Simulation summary

[r2SCAN+rVV10, Reuss's bound at 300 K] KLiTe (No. 129): Reuss-averaged bulk modulus BR at 300 K (r2SCAN+vdW) = 20 GPa
[r2SCAN+rVV10, Reuss's bound at 300 K] K3BaSbTe (Pmmn): Reuss-averaged bulk modulus BR at 300 K (r2SCAN+vdW) = 18.7 GPa
[r2SCAN+rVV10, Reuss's bound at 300 K] LiAgTe (No. 129): Reuss-averaged bulk modulus BR at 300 K (r2SCAN+vdW) = 33.1 GPa
[r2SCAN+rVV10, Reuss's bound at 300 K] Na2ZnSnS4 (No. 121): Reuss-averaged bulk modulus BR at 300 K (r2SCAN+vdW) = 31 GPa
[r2SCAN+rVV10, Reuss's bound at 300 K] KCuTe (P63/mmc): Reuss-averaged bulk modulus BR at 300 K (r2SCAN+vdW) = 28.3 GPa